Simulation summary

## InCrS2 (space group P2/c, No. 13)
r2SCAN results
bulk elastic modulus: 62 GPa

## LiGeB6 (space group Cmce)
PBEsol results
bulk elastic modulus: 160 GPa